We ran PBE on CCeMo$_2$Si$_2$ (P4/mmm, tetragonal) (+1.5% biaxial strain in the (110) plane, other dimensions held) (remark: doubtful) and found that its DOS within ~0.2 eV of E$_F$ is 0.873 states/eV per atom.

We ran PBEsol on CHfN$_2$Zr$_2$ (Imm2, orthorhombic) (+1.8% shear strain between [010] and [100]) and found that its DOS within ~0.2 eV of E$_F$ is 0.279 states/eV per atom, its strain energy E$_s$ is 1.970 meV atom⁻¹ and its τ is 2.912 GPa.

We ran r2SCAN+D3(BJ) on ReSTe (R3m, rhombohedral) (+1% biaxial strain in the (0001) plane) and found that its DOS within ~0.2 eV of E$_F$ is 0.792 states/eV per atom, its mean Fermi speed is 2.898 10⁵ m/s, its strain energy E$_s$ is 1.459 meV atom⁻¹ and its average in-plane stress (tensile positive) is 1.042 GPa.

We ran LDA on As$_2$GaSb (P3m1, trigonal) and found that its DOS within ~0.2 eV of E$_F$ is 0.167 states/eV per atom, its mean Fermi speed is 5.815 10⁵ m/s, its elastic stiffness c11 is 89.00 GPa, its elastic stiffness c12 is 35.52 GPa, its elastic stiffness c13 is 19.97 GPa and its elastic stiffness c33 is 54.19 GPa.

When HfTe$_2$ (P$\bar{3}$m1, trigonal) is calculated with LDA, the DOS within ~0.2 eV of E$_F$ is 0.305 states/eV per atom and the mean Fermi speed is 5.516 10⁵ m/s.

We ran r²SCAN on antifluorite Ir$_2$P and found that its DOS within ~0.2 eV of E$_F$ is 0.268 states/eV per atom and its mean Fermi speed is 10.99 10⁵ m/s.

When GaIr$_2$Sb (P$\bar{6}$m2, hexagonal) (+1.5% shear strain between [11-20] and [1-100]) is calculated with PBE, the DOS within ~0.2 eV of E$_F$ is 0.399 states/eV per atom, the mean Fermi speed is 7.280 10⁵ m/s, the strain energy E$_s$ is 0.474 meV atom⁻¹ and the τ is 0.551 GPa.

When C54 TiSi2 (Fddd) (at 3 GPa) is calculated with PBEsol, the DOS within ~0.2 eV of E$_F$ is 0.357 states/eV per atom.

When C$_3$Ge$_2$Si (Cm, monoclinic) is calculated with r²SCAN, the DOS within ~0.2 eV of E$_F$ is 0.196 states/eV per atom.

When CHfNNb (P3m1, trigonal) is calculated with rev-vdW-DF2, the DOS within ~0.2 eV of E$_F$ is 0.165 states/eV per atom and the mean Fermi speed is 4.874 10⁵ m/s.

We ran optB88-vdW on Cl$_3$HgK (Pm$\bar{3}$m, cubic) (remark: doubtful) and found that its DOS within ~0.2 eV of E$_F$ is 0.031 states/eV per atom.

When SiWZr (Ima2, orthorhombic) is calculated with MS2, the DOS within ~0.2 eV of E$_F$ is 0.518 states/eV per atom.

When Ag5NiSn2 (Pm) is calculated with PBEsol, the DOS within ~0.2 eV of E$_F$ is 0.372 states/eV per atom.

When delta-NW (P$\bar{6}$m2, hexagonal) (+3.6% uniaxial strain along [1-100]) is calculated with PBEsol, the DOS within ~0.2 eV of E$_F$ is 0.509 states/eV per atom, the mean Fermi speed is 6.988 10⁵ m/s and the uniaxial normal stress (compression negative) is 18.22 GPa.

When L21 GeNi$_2$Zn is calculated with PBEsol, the DOS within ~0.2 eV of E$_F$ is 0.472 states/eV per atom, the mean Fermi speed is 6.420 10⁵ m/s, the polycrystalline shear modulus in the Voigt-Reuss-Hill approximation is 40.63 GPa, the aggregate Young's modulus Y (VRH) is 113.2 GPa, the elastic stiffness c11 is 192.4 GPa and the elastic stiffness c12 is 166.9 GPa.

We ran r²SCAN on C$_2$TaV (P4/mmm, tetragonal) and found that its DOS within ~0.2 eV of E$_F$ is 0.487 states/eV per atom, its mean Fermi speed is 5.380 10⁵ m/s, its polycrystalline shear modulus in the Voigt-Reuss-Hill approximation is 226.7 GPa, its aggregate Young's modulus Y (VRH) is 551.1 GPa, its elastic stiffness c11 is 619.4 GPa and its elastic stiffness c12 is 221.9 GPa.

When Cu$_2$GeO$_6$Sn (R3, rhombohedral) is calculated with LDA, the DOS within ~0.2 eV of E$_F$ is 0.571 states/eV per atom, the spin polarization around the Fermi energy is -98.22 % and the maximum local spin moment is 0.640 μB.

When NiAs-type CrSb (P6$_3$/mmc, hexagonal) is calculated with revTPSS, the DOS within ~0.2 eV of E$_F$ is 0.527 states/eV per atom, the mean Fermi speed is 4.883 10⁵ m/s, the spin polarization around the Fermi energy is 29.83 % and the maximum local spin moment is 2.784 μB. In experiments on CrSb (P63/mmc), the ordered moment is 2.84 μB (for Cr, 290 K).

We ran r²SCAN on AlGaMn$_4$P$_4$ (C2/m, monoclinic) and found that its DOS within ~0.2 eV of E$_F$ is 0.594 states/eV per atom, its spin polarization around the Fermi energy is -2.95 % and its maximum local spin moment is 2.015 μB.

When NZr (P6$_3$/mmc, hexagonal) (-4.5% biaxial strain in the (0001) plane) is calculated with WC, the DOS within ~0.2 eV of E$_F$ is 0.312 states/eV per atom, the strain energy E$_s$ is 92.38 meV atom⁻¹ and the average in-plane stress (tensile positive) is -29.09 GPa.

We ran PBEsol on Zr2MoRh3 (R-3m) (-3% biaxial strain in the (0001) plane) and found that its DOS within ~0.2 eV of E$_F$ is 0.818 states/eV per atom.

When Si$_4$TiWZr$_2$ (Pm, monoclinic) is calculated with vdW-DF-C09, the DOS within ~0.2 eV of E$_F$ is 0.536 states/eV per atom.

We ran LDA on Ga$_4$Na (I4/mmm, tetragonal) and found that its DOS within ~0.2 eV of E$_F$ is 0.207 states/eV per atom.

When Cu$_6$IrRh (P$\bar{6}$m2, hexagonal) (at 4 GPa) is calculated with LDA, the DOS within ~0.2 eV of E$_F$ is 0.888 states/eV per atom.